| Crystal | Space group | Case | Theory | Surface energy [J/m²] |
|---|---|---|---|---|
| Au1 Pd6 Zn2(001) surface | Fmmm | 12.0 Å film | r²SCAN | 1.66 |